Calculated properties

HfCo3B2 (P6/mmm, No. 191)
functional: r²SCAN
shear modulus: 176 GPa
Young's modulus: 435 GPa

MgHfTa2N4 (Pmma, No. 51)
functional: r²SCAN
shear modulus: 216 GPa
Young's modulus: 519 GPa

ZnSiO3 (R-3, No. 148)
functional: r²SCAN
shear modulus: 24 GPa
Young's modulus: 59 GPa

CsCuTeS3 (P213)
functional: r2SCAN+rVV10
shear modulus: 4 GPa
Young's modulus: 10 GPa

Y8MnFe4Sc2GaO24 (P21/c, No. 14)
functional: r²SCAN
shear modulus: 88 GPa
Young's modulus: 227 GPa

Co10AlB3 (Fm-3m)
functional: r²SCAN
shear modulus: 82 GPa
Young's modulus: 220 GPa

CaBeO2 (I-42d, No. 122)
functional: r²SCAN
shear modulus: 57 GPa
Young's modulus: 149 GPa

YInSe2 (R-3m)
functional: r2SCAN+rVV10
shear modulus: 25 GPa
Young's modulus: 63 GPa

Ba2IrO5 (Pnma, No. 62)
functional: r²SCAN
shear modulus: 48 GPa
Young's modulus: 123 GPa

SrMnGe2O6 (C2/c)
functional: r2SCAN+U
shear modulus: 49 GPa
Young's modulus: 126 GPa

FeIn2Te4 (Pmn21, No. 31)
functional: r²SCAN
shear modulus: 13 GPa
Young's modulus: 33 GPa

Cr2CN (C2/m, No. 12)
functional: r²SCAN
shear modulus: 167 GPa
Young's modulus: 415 GPa

Mn2MoSi (Fm-3m)
functional: PBEsol
shear modulus: 127 GPa
Young's modulus: 332 GPa

ZrSnN2 (R3m, No. 160)
functional: r2SCAN+rVV10
shear modulus: 35 GPa
Young's modulus: 88 GPa

LiCuMnGeO4 (I-4, No. 82)
functional: r2SCAN+U
shear modulus: 31 GPa
Young's modulus: 84 GPa

MgBe8C3N2 (I-4m2, No. 119)
functional: r²SCAN
shear modulus: 170 GPa
Young's modulus: 393 GPa

LiMoAsS (P63mc, No. 186)
functional: r2SCAN+rVV10
shear modulus: 57 GPa
Young's modulus: 140 GPa

SrPb3Se4 (Pm-3m, No. 221)
functional: r2SCAN+rVV10
shear modulus: 29 GPa
Young's modulus: 73 GPa

Sr2LaTaO6 (P21, No. 4)
functional: r²SCAN
shear modulus: 56 GPa
Young's modulus: 146 GPa

La2RuZn4 (P4/nmm, No. 129)
functional: r²SCAN
shear modulus: 39 GPa
Young's modulus: 101 GPa

CsCe(BO3)(CN2) (P-1, No. 2)
functional: r2SCAN+rVV10
shear modulus: 19 GPa
Young's modulus: 52 GPa

Cu2CdSiTeSe3 (Cm, No. 8)
functional: r²SCAN
shear modulus: 25 GPa
Young's modulus: 67 GPa

SiAsS (P-1, No. 2)
functional: r2SCAN+rVV10
shear modulus: 13 GPa
Young's modulus: 34 GPa

LaCoGe (P4/nmm, No. 129)
functional: r²SCAN
shear modulus: 34 GPa
Young's modulus: 87 GPa